First-principles data

At the rev-vdW-DF2 level, conversion of the ring species cyclo[C(CH<sub>2</sub>CH<sub>3</sub>)CHCH(O)CHCH]* to cyclo[C(CHCH<sub>3</sub>)CHCH(O)CHCH]* with release of H* onto Ru(10-11) shows a C-H distance in the transition state (breaking bond) of 1.42 Å, a magnitude of the transition state's imaginary frequency (rigid slab) of 638 cm-1, a net Bader charge on the adsorbate in the transition state of -0.95 e and a zero-point correction to the forward barrier of -0.13 eV.

At the rev-vdW-DF2 level, the reaction cyclo[C(CH2CH3)CH2CH2CHCH]* → EtCpH* + H* on Mo(110) (EtCpH: 1-ethylcyclopentadiene) shows a C-H distance in the transition state (breaking bond) of 1.53 Å, a magnitude of the transition state's imaginary frequency (rigid slab) of 928 cm-1, a net Bader charge on the adsorbate in the transition state of -1.07 e and a zero-point correction to the forward barrier of -0.12 eV.